{"compound": "Ca₂Si₅N₈", "space_group": "Cc", "method": "r2SCAN+rVV10, for its lowest face", "surface energy [J/m²]": 2.03}